Crystal  Symmetry  System  Functional  Remark  ⁹¹Zr dipolar hyperfine term T (A∥ = a_iso + 2T) [MHz]
m-ZrO₂  -  Cl_{O}–Y_{Zr} complex, charge -1, spin 1/2, on the O site with 3 Zr at a mean 2.09 Å, about C1 symmetry, nucleus: Zr with 7 O at 2.00 to 2.34 Å, 3.29 Å from the atom with the most spin  PBEsol on HSE06 geometries  hardly checked against measurements for such a metal; the orbital term is left out, and may be large; the isotropic part lacks core polarization  -0.68
HfZrO₄  Pc  Ga_{Hf}–v_{O} complex, polar orthorhombic phase, Hf and Zr in alternate (001) planes, charge +2, spin 1/2, on the O site with 2 Hf and 1 Zr at a mean 2.11 Å, about C1 symmetry, nucleus: Zr with 7 O at 2.02 to 2.32 Å, 2.32 Å from the atom with the most spin  PBEsol on HSE06 geometries  the isotropic part lacks core polarization  0.36